DFT results

Cs2NaMnF6 (space group C2/m), (001) facet, terminated by a half layer of Na, with Cs beneath, from the bulk band edges
functional: r²SCAN+U
valence band maximum below the vacuum level: 4.39 eV

Mg3ReH7 (space group P63/mmc), (21-30) surface, ending in half a plane of H over 2 H (out of Mg2H3), Mg2H (out of Mg2H3), half a plane of H and Mg2Re2, from the bulk band edges
functional: r²SCAN
valence band maximum below the vacuum level: 4.90 eV

C2H4LiO5P (space group P2_1/c), (021) facet, H-terminated, with a half layer of H, LiO and 2 O beneath, from the bulk band edges
functional: r²SCAN+rVV10
valence band maximum below the vacuum level: 6.95 eV

Hg2SnSe4 (space group I-4), (110) surface, ending in half a plane of Se over Se and HgSn, from the bulk band edges
functional: r²SCAN+rVV10
valence band maximum below the vacuum level: 6.07 eV

monoclinic NaSbS2 (space group C2/c), (010) facet, Na-terminated, with Sb beneath, from the bulk band edges
functional: HSE
valence band maximum below the vacuum level: 4.69 eV

AuGeP (space group C2), (110) facet, Ge-terminated, with Au beneath, from the bulk band edges
functional: r²SCAN
valence band maximum below the vacuum level: 4.64 eV

Ca2PtO4 (space group Pbam), (110) facet, Ca-terminated, with O beneath, from the bulk band edges
functional: HSE
valence band maximum below the vacuum level: 3.95 eV

ZnNi9O10 (space group P-1), (101) facet, terminated by 2 O (out of Ni2O2), with 2 Ni (out of Ni2O2), Ni2O2 and ZnNiO2 beneath, from the bulk band edges
functional: HSE
valence band maximum below the vacuum level: 8.09 eV